Formula	Case	Functional	Remark	Result
the reaction Ru(cymene)(tmm)* → Ru(cymene)* + tmm* on Ru(0001) precovered with 10.1 H per nm²	1.59 nm² cell, cymene: p-cymene, tmm: trimethylenemethane	r2SCAN+rVV10//rev-vdW-DF2	the same calculation in rev-vdW-DF2 missed its lab check on clean surfaces' barriers; the search may have missed a lower arrangement of the layer; the path may rise further; any barrier to entering the layer is left out; only an estimate, as no saddle converged	energy of the transition state relative to the gas-phase reactant -1.56 eV
ZrO2, tetragonal, S.G. P42/nmc, cation sites 12.5% Y and 12.5% Ta	zero external stress, random alloy modelled by one Zr24Y4Ta4O64 SQS	r2SCAN	not checked against measurements	shortest edge of the pseudocubic cell 5.118 Å; middle edge of the pseudocubic cell 5.132 Å; longest edge of the pseudocubic cell 5.219 Å
rutile-structured TiO2	C2/c phase, (111) film at 25% of the coherency strain on WO2, ideal rutile frame with a ≤ b	LDA	the same calculation in r2SCAN+rVV10 missed its lab check; r2SCAN+rVV10 missed a lab check of how strain shifts anatase's soft mode; undoped rutile TiO2 comes out much too soft	soft-mode frequency along a 101 cm-1; soft-mode frequency along b 101 cm-1; soft-mode frequency along c 86 cm-1; soft-mode share of the ionic permittivity along a 0.23; soft-mode share of the ionic permittivity along b 0.23; soft-mode share of the ionic permittivity along c 0.44
aqueous reaction H3PO4 + Si(OH)3(OSiF2(OSi(OH)3)) → SiF2(OSi(OH)3)(OP(O)(OH)2) + Si(OH)4	pure water as a continuum only, non-dissociated solutes at 1 mol/L	ωB97M-V/C-PCM//B3LYP-D4	checked against only a few measurements	Gibbs energy of reaction at 25 °C 18.0 kJ/mol
reaction Ni(Cp)* → Ni(cyclo[CCHCHCHCH])* + H* on Al/Ni-terminated NiAl(110) precovered with 1.8 Ni(Cp) per nm²	surface cell area 1.64 nm²	harmonic transition-state theory on r2SCAN+rVV10//rev-vdW-DF2	the same calculation in rev-vdW-DF2 missed its lab check on clean surfaces' barriers	log10 of the forward rate constant in s⁻¹ (200 °C) -4.4; log10 of the forward rate constant in s⁻¹ (300 °C) -1.4; log10 of the forward rate constant in s⁻¹ (400 °C) 0.8; log10 of the backward rate constant in s⁻¹ (300 °C, per site at unit coverages) 4.1
gaseous GeH3(tBu)	name: (tert-butyl)germane	ωB97X-D3(BJ)	-	Ge-H distance (center to ligand) 1.541 Å; Ge-C distance (center to ligand) 1.966 Å; C-Ge-H angle 110 degrees; H-Ge-H angle 109 degrees
gaseous CoMe(CO)2⁻	doublet, anion of: dicarbonyl(methyl)cobalt	ωB97X-D3(BJ)	-	Hirshfeld charge on the Co atom -0.08 e; Hirshfeld charge on the methyl ligand -0.40 e; least positive Hirshfeld charge on one carbonyl ligand -0.27 e; most positive Hirshfeld charge on one carbonyl ligand -0.25 e; Hirshfeld spin population on the Co atom 1.33; Hirshfeld spin population on the methyl ligand 0.04
H_i in a-Ga-Zn-O (Ga:Zn = 2:1)	mean across samples	HISS	a learned potential made the glass; the activation energy is too high, to judge by measurements	long-range migration barrier from the deepest site (charge +1) 1.50 eV
gas-phase dissociative electron attachment e⁻ + SiMe(OEt)2 → Si(OEt)2⁻ + CH3	-	CCSD(T)//ωB97X-D3(BJ)	not checked against measurements	thermochemical threshold energy at 0 K 1.89 eV
amorphous Ta2O5 film surface with an areal OH density of 4.7/nm²	reaction [C2H3O2]H* + Ru(EtCp)2 → [C2H3O2]Ru(EtCp)* + EtCpH (Ru(EtCp)2 = bis(ethylcyclopentadienyl)ruthenium) at a full inhibitor layer of acetic acid (bound by AcOH + OH* → C2H3O2* + H2O; 3.9 per nm²), at a gas pressure of 10 Pa, in a 1.27 nm² simulation cell	transition-state theory on ωB97M-V//r2SCAN+rVV10	not checked against measurements; one patch of a glass that a learned potential made; the reference layer relaxed to a lower form; the slab has a lower form; with estimated vibrations	log10 of the net rate per site in s⁻¹, ignoring competing reactions (150 °C) -11.6; log10 of the net rate per site in s⁻¹, ignoring competing reactions (250 °C) -9.5; log10 of the net rate per site in s⁻¹, ignoring competing reactions (350 °C) -8.0
beta-silicon nitride	substitutional P on the N site, 6h N site, charge +1, 1 unpaired electron, no free-carrier scattering, 1e20 defects/cm³	PBEsol (partly with r2SCAN force constants) + T-matrix and Boltzmann transport	the same calculation in r2SCAN missed its lab check on dopants that give free carriers; the defect's scattering is probably a little low; leaves out scattering by the defect's spin or reorientation; this method makes the pure crystal's conductivity far too high; rough, as an atom is too loosely held to be harmonic	mean phonon-defect scattering rate (2 THz) 22 ns⁻¹; mean phonon-defect scattering rate (3 THz) 100 ns⁻¹; mean phonon-defect scattering rate (4 THz) 160 ns⁻¹; mean phonon-defect scattering rate (6 THz) 100 ns⁻¹; mean phonon-defect scattering rate (8 THz) 120 ns⁻¹; mean phonon-defect scattering rate (12 THz) 130 ns⁻¹
aqueous [Hf(C2H3O2)(OH)3(H2O)2] complex	distorted octahedral, singlet, ligand bound by 1 carboxyl O; ligand, in any protonation state: acetate	ωB97M-V/SMD//B3LYP-D4 with no outer waters	-	HOMO energy -10.519 eV; LUMO energy (may be a diffuse state) 0.649 eV; continuum solvation energy -161.6 kJ/mol; dipole moment 10.49 D